DFT results

L10 titanium aluminide, Sn_Ti defect, 1/16 substitution | r²SCAN+SOC (remark: doubtful: it includes the strain energy of another functional's geometry) | substitution energy 1.1 eV